Simulation summary

compound  symmetry  system  theory  remark  formation energy with Fermi level in mid gap [eV]
ordered Hf0.25Zr0.75O2  P1  Nb_Hf, at the allowed chemical potentials that minimize its formation energy  r2SCAN with HSE06 band edges  -  -0.72
barium antimonate (BaSb2O6)  P-31m  Co_Sb, at the allowed chemical potentials that minimize its formation energy  r2SCAN with HSE06 band edges  further charges may be stable  2.00
ordered In0.25Ga1.75O3  P-1  Cl_O, 2i site, fractional coordinates 0.06, 0.27, 0.04, growth regime where this defect forms most readily  r2SCAN with HSE06 band edges  further charges may be stable  0.27
R-niobium pentoxide  -  Cr_Nb, at the allowed chemical potentials that minimize its formation energy  r2SCAN with HSE06 band edges  -  1.61
Ge(SeO3)2  P21/c  Al_Ge, at the allowed chemical potentials that minimize its formation energy  r2SCAN with HSE06 band edges  -  -0.18
orthorhombic perovskite yttrium scandate  -  Cl_O, Wyckoff position 4c at (0.44, 0.25, 0.63), growth conditions giving the defect its lowest formation energy  r2SCAN with HSE06 band edges  further charges may be stable  0.70
YScO2Se  P21/m  Mg_Sc, at the allowed chemical potentials that minimize its formation energy  r2SCAN with HSE06 band edges  further charges may be stable  0.16
tetragonal strontium titanate  I4/mcm  Cl_O, Wyckoff position 4a at (0, 0, 0.25), chemical potentials most favourable to the defect  r2SCAN with HSE06 band edges  further charges may be stable; By its imaginary polar vibration the perfect crystal would distort at 0 K, and these numbers are for the undistorted form  0.80
barium metaniobate (BaNb2O6)  Pbam  Cl_O, Wyck. 4h, x/a = 0.2, y/b = 0.54, z/c = 0.5, allowed chemical potentials that minimize the defect's E_f  r2SCAN with HSE06 band edges  further charges may be stable  0.54
SrMgP3O2N5  P21/c  N_O, lattice site 4e (0.21, 0.09, 0.13), growth environment where the defect forms most readily  r2SCAN with HSE06 band edges  -  0.34
zinc beryllium oxide (Zn2BeO3)  Imm2  Al_Zn, at the allowed chemical potentials that minimize its formation energy  r2SCAN with HSE06 band edges  further charges may be stable  -0.53
Ba3Ca2Si2N6  C2/c  Ba_Ca, at the allowed chemical potentials that minimize its formation energy  r2SCAN with HSE06 band edges  -  0.33
zinc tantalum nitride (Zn2TaN3)  Cmc21  W_Ta, assuming phase equilibrium with the bulk decomposition products  r2SCAN with HSE06 band edges  -  0.27
α-PbO2-type germanium dioxide  -  Sb_Ge, at the allowed chemical potentials that minimize its formation energy  r2SCAN with HSE06 band edges  further charges may be stable  -0.28
Hf2N2S  P-3m1  O_N, at the allowed chemical potentials that minimize its formation energy  r2SCAN with HSE06 band edges  further charges may be stable  -0.59
Ba2CaC6O6N6  R-3  Ba on Ca's site, in equilibrium with the phases into which the crystal would decompose  r2SCAN with HSE06 band edges  -  0.29
ordered AgInTe0.5Se1.5  C2  Gd_Ag, at the allowed chemical potentials that minimize its formation energy  r2SCAN+rVV10 with HSE06 band edges  further charges may be stable  1.63
ordered Ba0.8Sr0.2O  I4/m  vanadium on the Sr site, at the allowed chemical potentials that minimize its formation energy  r2SCAN with HSE06 band edges  further charges may be stable  -1.21
Aurivillius-phase Bi2W2O9  Pbcn  Pb_Bi, at the allowed chemical potentials that minimize its formation energy  r2SCAN with HSE06 band edges  -  0.75
cuprous oxide (Cu2O)  Pn-3m  Mn_Cu, at the allowed chemical potentials that minimize its formation energy  r2SCAN with HSE06 band edges  further charges may be stable  2.27
BaCa2MgSi2O8  P-3  K_Ba, at the allowed chemical potentials that minimize its formation energy  r2SCAN with HSE06 band edges  further charges may be stable  -0.70
schafarzikite-type zinc antimonite  -  Al_Zn, at the allowed chemical potentials that minimize its formation energy  r2SCAN with HSE06 band edges  further charges may be stable  0.00
scandium indium oxide (Sc2In4O9)  P-3c1  Mg_In, Wyckoff position 4d (1/3, 2/3, 0.31), most favorable growth conditions for the defect  r2SCAN with HSE06 band edges  -  0.78
GaAlSb2  P-4m2  Al vacancy, in the growth that favours it most  r2SCAN+rVV10 with HSE06 band edges  -  2.08
melilite-type Ba2ZnGe2O7  -  Ge_Zn, at the allowed chemical potentials that minimize its formation energy  r2SCAN with HSE06 band edges  further charges may be stable  -0.71
Al4GeO8  C2/m  Al_Ge, at the allowed chemical potentials that minimize its formation energy  r2SCAN with HSE06 band edges  further charges may be stable  0.04
monoclinic double perovskite Sr2InNbO6  -  Ti_Nb, at the allowed chemical potentials that minimize its formation energy  r2SCAN with HSE06 band edges  further charges may be stable  0.02
lithium niobium oxide (Li8Nb2O9)  P-1  F_O, 2i site, fractional coordinates 0.02, 0.36, 0.86, growth regime where this defect forms most readily  r2SCAN with HSE06 band edges  further charges may be stable  -0.87
Te2SO7  Pmn21  Sn_Te, at the allowed chemical potentials that minimize its formation energy  r2SCAN+rVV10 with HSE06 band edges  further charges may be stable; The perfect crystal gains by a distortion that a defect or a carrier set off in another calculation, so it is probably unstable at 0 K, and these numbers are for the undistorted form  0.49
C32H28F6N8O4Zn  P-1  Cl_F, 2i site, fractional coordinates 0.5, 1.0, 0.66, in equilibrium with the competing phases the host would decompose into  r2SCAN+rVV10 with HSE06 band edges  -  0.68
monoclinic Sr2ScSbO6  -  W_Sb, at the allowed chemical potentials that minimize its formation energy  r2SCAN with HSE06 band edges  further charges may be stable  -0.82
witherite (barium carbonate)  -  Pr_Ba, at the allowed chemical potentials that minimize its formation energy  r2SCAN with HSE06 band edges  further charges may be stable  0.22